Computed values

Task: estimate the r2SCAN+rVV10 result for the chromium sulfide bromide (001) [Pmmn]/indium arsenide (110) [F-43m] interface.
Answer: work of separation 0.18 J/m², shortest distance across 3.61 Å and interface dipole 0.63 eV

Q: What does r2SCAN+rVV10 give for the germanium nitride (10-10) [P31c]/indium oxyfluoride (101) [Fddd] interface?
A: The work of separation is 1.42 J/m², the shortest distance across is 1.80 Å and the interface dipole is 0.31 eV.